Calculated properties

rev-vdW-DF2 gives CH₃CCH on Al-terminated Ni₂Al₃(10-11) (remark: this method missed its lab check) an adsorption energy (negative values indicate binding) of -2.66 eV and a formation energy ΔEf with respect to gaseous CH₄ and H₂ of 2.17 eV.
RPBE//rev-vdW-DF2 gives AlCl3 adsorbed on Al/Ni-terminated NiAl(110) precovered with 2.4 acac per nm² (1.64 nm² cell, acac: acetylacetonate) (remark: the same calculation in rev-vdW-DF2 missed its lab check on clean surfaces) an adsorption energy (negative values indicate binding) of -0.07 eV.
r2SCAN+rVV10//rev-vdW-DF2 gives MoCp2Cl2 adsorbed on Mo(110) precovered with 9.1 NH per nm² (1.75 nm² cell) (remark: the same calculation in rev-vdW-DF2 missed its lab check on clean surfaces; the layer rearranges into a higher form than its reference, and a lower one may exist; an adsorbed state may be short-lived; the layer has a lower arrangement that the search missed) an adsorption energy (negative values indicate binding) of -1.93 eV.
rev-vdW-DF2 predicts that F* on Si-terminated IrSi(011) (b < a < c) pre-covered with 5.1 Cl nm⁻² (1.57 nm² cell) (remark: this method missed its lab check on clean surfaces) has an adsorption energy (negative values indicate binding) of -4.69 eV and a weakening of adsorption relative to the clean surface (positive if weaker) of 0.83 eV.
HSE06-D3//r2SCAN+rVV10 gives SiH3 adsorbed on bare monoclinic ZrO2(-111) (coverage 0.75 per nm², intact) (remark: not checked against measurements) an E_ads (negative for stable adsorption) of -1.90 eV.
r2SCAN+rVV10 gives octafluorocyclobutane adsorbed on Si(111), with one CH3 on each top Si atom (coverage 0.87 per nm², intact) (remark: not checked against measurements) an E_ads (negative for stable adsorption) of -0.30 eV.
optB88-vdW//rev-vdW-DF2 gives Mo(C₆H₆)₂(ads) on the mixed Mo–Si termination of tetragonal MoSi₂(110) (remark: the same calculation in rev-vdW-DF2 missed its lab check) an adsorption energy (negative values indicate binding) of -0.99 eV and a formation energy referenced to solid Mo and gas-phase CH₄ and H₂ of 13.14 eV.
HSE06-D3//r2SCAN+rVV10 predicts that hexafluorobutadiene adsorbed on a free monolayer of WS2 (coverage 0.72 per nm², intact) (remark: not checked against measurements) has an E_ads (negative for stable adsorption) of -0.51 eV.
r2SCAN+rVV10//rev-vdW-DF2 gives AlH3(N(CH3)3) adsorbed on Al-terminated RuAl(100) precovered with 2.5 Me-amd per nm² (1.61 nm² cell, Me-amd: N,N'-dimethylacetamidinate) (remark: the same calculation in rev-vdW-DF2 missed its lab check on clean surfaces) an adsorption energy (negative values indicate binding) of -1.78 eV.
optB88-vdW//rev-vdW-DF2 predicts that AlH3(N(CH3)3) adsorbed on Al/Sc-terminated Al3Sc(111) precovered with 2.5 Me-amd per nm² (2.03 nm² cell, Me-amd: N,N'-dimethylacetamidinate) (remark: the same calculation in rev-vdW-DF2 missed its lab check on clean surfaces; the layer rearranges into a higher form than its reference, and a lower one may exist; it may split as it lands) has an adsorption energy (negative values indicate binding) of -1.24 eV.
r2SCAN+rVV10 gives monatomic N adsorbed on the (100) face of germanium (2×1 reconstruction, one SH and one H per surface dimer, every SH along the same edge of the dimer row) (coverage 0.78 per nm²) (remark: not checked against measurements; at best metastable, as a reacted form is lower in r2SCAN+rVV10; a bond of the surface opens) an E_ads (negative for stable adsorption) of -3.34 eV and an E_ads (vs. ½ N₂) of 1.46 eV.
HSE06-D3//r2SCAN+rVV10 predicts that Ta(NtBu)(NEt2)3 adsorbed on Si0.5Ge0.5(100), with OH on each dimer's Si and H on its Ge, on alternate sides of the row (coverage 0.41 per nm², intact) (remark: not checked against measurements; one random arrangement of the alloy) has an E_ads (negative for stable adsorption) of -1.22 eV.
r2SCAN+rVV10//rev-vdW-DF2 predicts that Ru(Me-amd)2(CO)2 adsorbed on Ru(10-15) precovered with 1.8 Me-amd per nm² (1.69 nm² cell, Me-amd: N,N'-dimethylacetamidinate) (remark: the same calculation in rev-vdW-DF2 missed its lab check on clean surfaces) has an adsorption energy (negative values indicate binding) of -4.81 eV.
rev-vdW-DF2//r2SCAN+rVV10 gives Ta(NMe2)5 adsorbed on chlorinated monoclinic HfO2(-111), with 2.3 terminal Cl and 6.9 bridging Cl per nm² (coverage 0.76 per nm², intact) (remark: not checked against measurements) an E_ads (negative for stable adsorption) of -0.65 eV.
optB88-vdW//rev-vdW-DF2 predicts that Si₂H₆ on Co/Si-terminated CoSi(100) in the presence of preadsorbed chlorine (8.5 × 10¹⁴ atoms/cm²) (1.17 nm² cell) (remark: the same calculation in rev-vdW-DF2 missed its lab check on clean surfaces; the surface itself rearranges; it may split as it lands) has an adsorption energy (negative values indicate binding) of -0.41 eV.
rev-vdW-DF2 gives RhCl(CO)₂ on H-precovered Rh(211) (11.2 H/nm²) (1.07 nm² cell) (remark: this method missed its lab check on clean surfaces) an adsorption energy (negative values indicate binding) of -3.78 eV.
rev-vdW-DF2 gives Si3H8 adsorbed on Si-terminated CoSi2(111) precovered with 2.7 Me-amd per nm² (1.49 nm² cell, Me-amd: N,N'-dimethylacetamidinate) (remark: this method missed its lab check on clean surfaces; the layer has a lower arrangement that the search missed) an adsorption energy (negative values indicate binding) of -0.50 eV.
r2SCAN+rVV10//rev-vdW-DF2 gives CH3 adsorbed on Al/Co-terminated CoAl(110) precovered with 3.3 CH2CHCH2 per nm² (0.91 nm² cell) (remark: the same calculation in rev-vdW-DF2 missed its lab check on clean surfaces; the slab's lower magnetic state isn't used) an adsorption energy (negative values indicate binding) of -2.34 eV and a weakening of adsorption relative to the clean surface (positive if weaker) of -0.02 eV.
optB88-vdW//rev-vdW-DF2 gives SiH₂Cl₂* on NbSi₂(10-12) (Si-terminated) with 16.9 Nb per nm² pre-adsorbed (1.53 nm² cell) (remark: the same calculation in rev-vdW-DF2 missed its lab check on clean surfaces; the surface itself rearranges; an adsorbed state may be short-lived; it may split as it lands; the layer has a lower arrangement that the search missed; the layer is metastable) an adsorption energy (negative values indicate binding) of -3.09 eV.
r2SCAN+rVV10 in VASP predicts that ZrCl4 adsorbed on bare GaP(110) (coverage 0.80 per nm², intact) (remark: this method missed its lab check) has an E_ads (negative for stable adsorption) of -1.50 eV.
rev-vdW-DF2 gives EtCpH adsorbed on Ni/Si-terminated NiSi(111) precovered with 1.9 (EtCp) per nm² (1.54 nm² cell, EtCpH: 1-ethylcyclopentadiene) (remark: this method missed its lab check on clean surfaces) an adsorption energy (negative values indicate binding) of -1.78 eV.
RPBE//rev-vdW-DF2 gives Ir(hfac)(CO)2 adsorbed on Ir(211) precovered with 7.7 CO per nm² (1.82 nm² cell, hfac: hexafluoroacetylacetonate) (remark: the same calculation in rev-vdW-DF2 missed its lab check on clean surfaces; it may split as it lands) an adsorption energy (negative values indicate binding) of 2.80 eV.
RPBE//rev-vdW-DF2 gives Al(C₂H₅)₂Cl adsorbed on Al/Cu-terminated θ-CuAl₂(101) (remark: the same calculation in rev-vdW-DF2 missed its lab check) an adsorption energy (negative values indicate binding) of -0.39 eV and a formation energy (reference phases: Al(s), CH₄(g), HCl(g), H₂(g)) of 1.74 eV.
RPBE//rev-vdW-DF2 predicts that PF₃ adsorbed on Si-terminated PtSi(011) (axes b < a < c) precovered with 12.7 Pt per nm² (1.58 nm² cell) (remark: the same calculation in rev-vdW-DF2 missed its lab check on clean surfaces; the surface itself rearranges; the layer rearranges into a lower form than its reference; an adsorbed state may be short-lived; the layer has a lower arrangement that the search missed; the layer is metastable) has an adsorption energy (negative values indicate binding) of -0.89 eV.
rev-vdW-DF2 gives WF₆ adsorbed on the clean Nb(110) surface (coverage 0.81 per nm², intact) (remark: the same calculation in r2SCAN+rVV10 missed its lab check; partly dissociated, with a bond stretched by over 18%; at best metastable, as a reacted form is lower in r2SCAN+rVV10) an E_ads (negative for stable adsorption) of -2.50 eV.
r2SCAN+rVV10//rev-vdW-DF2 gives CH₃Br adsorbed on a Si-terminated ZrSi₂(021) slab (axes c < a < b) (remark: the same calculation in rev-vdW-DF2 missed its lab check) an adsorption energy (negative values indicate binding) of -0.59 eV and a formation energy taking CH₄(g), HBr(g) and H₂(g) as reference states of 0.26 eV.
rev-vdW-DF2 gives Ti(CH₃)Cl₃ on Si-terminated C54 TiSi₂(111) with 10.3 preadsorbed Cl atoms per nm² (1.36 nm² cell) (remark: this method missed its lab check on clean surfaces; the surface itself rearranges; the layer rearranges into a lower form than its reference; it may split as it lands; the layer has a lower arrangement that the search missed; may include a further rebuilding of the surface) an adsorption energy (negative values indicate binding) of -0.42 eV.
r2SCAN+rVV10//rev-vdW-DF2 gives SiH₄* on TaSi₂(10-12) (Si-terminated) with 9.2 Cl per nm² pre-adsorbed (1.53 nm² cell) (remark: the same calculation in rev-vdW-DF2 missed its lab check on clean surfaces; the surface itself rearranges; an adsorbed state may be short-lived; the layer has a lower arrangement that the search missed; may include a further rebuilding of the surface; the layer is metastable) an adsorption energy (negative values indicate binding) of -0.19 eV.
r2SCAN+rVV10//rev-vdW-DF2 gives HI* on Mo₃Si(110) (Si-terminated) with 5.9 I per nm² pre-adsorbed (1.35 nm² cell) (remark: the same calculation in rev-vdW-DF2 missed its lab check on clean surfaces) an adsorption energy (negative values indicate binding) of -0.23 eV.
optB88-vdW//rev-vdW-DF2 predicts that AlI3 adsorbed on Al-terminated γ-TiAl(110) precovered with 3.7 CH3CH(CH3)O per nm² (1.37 nm² cell) (remark: the same calculation in rev-vdW-DF2 missed its lab check on clean surfaces; the surface itself rearranges; the layer rearranges into a higher form than its reference, and a lower one may exist; it may split as it lands; the search may have missed a lower arrangement of the layer) has an adsorption energy (negative values indicate binding) of -0.90 eV.
ωB97M-V//r2SCAN+rVV10 predicts that O3 adsorbed on hydroxylated α-Al2O3(0001), with 5.1 terminal OH and 5.1 bridging OH per nm² (coverage 0.73 per nm², intact) (remark: not checked against measurements; a bond of the surface opens) has an E_ads (negative for stable adsorption) of -0.02 eV.
r2SCAN+rVV10//rev-vdW-DF2 predicts that TiCl₄* on Al₃Ti(110) (Al-terminated) with 17.1 H per nm² pre-adsorbed (1.4 nm² cell) (remark: the same calculation in rev-vdW-DF2 missed its lab check on clean surfaces; an adsorbed state may be short-lived; the search may have missed a lower arrangement of the layer) has an adsorption energy (negative values indicate binding) of -1.59 eV.